Calculated properties

1. scandium aluminum indium nitride ScAlIn2N4 (P2/m, No. 10), Cd replacing In (CdIn) (site 2 of 2), -1% biaxial strain in the (001) plane (indexed on the ordered cell), 1 in 8: DFT-PBE substitution energy 1.69 eV
2. thortveitite-type Mg2As2O7 (C2/m, No. 12), Bi replacing As (BiAs), 1-in-6 replacement: DFT (LDA) (remark: doubtful: it includes the strain energy of another functional's geometry) substitution energy 3.17 eV
3. Cu2ZnSiSe4 (I-4), Al substituting for Zn, 1 in 4: DFT-PBEsol substitution energy 0.78 eV
4. scandium titanium nitride ScTiN2 (P4/mmm, No. 123), Pb replacing Sc (PbSc), 1-in-8 replacement: DFT (r2SCAN) substitution energy 9.18 eV
5. R8 Ge (R-3), Si substituting for Ge (site 1 of 2), 1 in 32: DFT-PBE substitution energy 0.28 eV
6. LaIrSi3 (I4mm), Al substituting for Si (5-fold site), 1 in 15: DFT (r2SCAN) substitution energy 0.23 eV
7. kesterite Cu2ZnSnS4, Ga replacing Zn (GaZn), 1-in-4 replacement: PET-MAD-S 1.6 (machine-learned potential) substitution energy 0.63 eV
8. Cr3Ga (Pm-3n), Mn substituting for Cr, 1 in 24: DFT (r2SCAN) (remark: doubtful) substitution energy 0.16 eV